According to SevenNet-l3i5 (machine-learned potential), Cd2SnSiP4 (I-4) has a C44 of 30.41 GPa, a Poisson's ratio (Hill) of 0.318, a polycrystalline longitudinal sound velocity of 4.555 km/s, a polycrystalline shear wave velocity of 2.353 km/s and a θD from elastic constants of 272.1 K. According to B3PW91, an As atom occupying an O lattice site (site 1 of 4) in TaVO5 (Pnma) (1 in every 20 substituted) has a calculated ε(lowest unoccupied) − ε(highest occupied) of 0.000 eV. According to PBEsol, an In atom occupying a Si lattice site in Ni7Si (Fm-3m) (1 in every 4 substituted) (remark: doubtful: the average over energy may be far from the value at the Fermi level itself, and can even change the other way) has an electron spin polarization in an energy window around EF of -34.85 %. At the rev-vdW-DF2 level, a neutral Zn-on-Ge antisite defect in Ag2ZnGeTe4 (I-42m) (32-atom simulation cell) shows an electronic DOS in a window of about ±0.4 eV centered on the Fermi energy of 0.362 states/eV per atom.